O on Te's site beside O on Te's site in the same plane in free-standing monolayer 2H-MoTe2 by r2SCAN+rVV10 (remark: not checked against measurements) -> formation energy of the neutral defect relative to gas-phase O2 and solid Te -3.55 eV
free-standing 2H-WS2 monolayer with P at the W site by HSE06 (remark: not checked against measurements) -> formation energy when neutral (from black P and bcc W) 5.68 eV